Formula & System & Theory & Remark & Initial-state part of the F 1s shift (relative to F bonded to Mo in gaseous MoF6) [eV] \\
\hline
uncovered (111) face of Y$_{2}$O$_{3}$ in its bixbyite form & F atom (in F5Mo; bonded to Mo, and to Y of the surface) of reacted MoF6 (split into F5Mo (on O and Y) and F (on Y)), coverage = 0.52/nm2 & r²SCAN ΔSCF on r²SCAN+rVV10 geometries & not checked against measurements; other products may be lower & -1.70 \\